substitutional La on the Hf site with a paired O vacancy at the 180° domain boundary on the (100) plane in polar Pca2₁ HfO2, with the tetragonal pattern reversed and the polar layers in register, charge +1, defect at (0, 0, 0) and (0.25, -0.25, -0.25) of the non-polar parent's cell, 3-fold O site, one defect per 51 Å² of wall; LDA on r2SCAN+rVV10 geometries (remark: not checked against measurements; the wall slides freely from some places; the wall is held partway through a step, so it depends on the defects' spacing; uncorrected for its images' field, which can attract the wall); energy of attraction between the defect and the domain wall (negative if they repel) 0.871 eV
silicon substituted on the hafnium site at the 180° domain wall on (100) in ferroelectric Pca2_1 HfO2, tetragonal mode preserved across the wall, polar layers in registry, charge state 0, defect at (0, 0, 0) in the nonpolar parent cell, one defect per 51 Å² of wall; r2SCAN on r2SCAN+rVV10 geometries (remark: not checked against measurements; the fixed cell favours places midway through a step; the wall is held partway through a step, so it depends on the defects' spacing); energy of attraction between the defect and the domain wall (negative if they repel) 0.687 eV